Computed values

When As1 Co1 Nb1 [Pnma] is calculated with r2SCAN, the maximum magnetic moment on an individual atom is 0.84 Bohr magnetons, the magnetisation μ0M is 0.23 T, the magnitude of the spin polarization at the Fermi level is 6 % and the ferromagnetic stabilization energy relative to the lowest competing magnetic order is 23 meV per magnetic atom.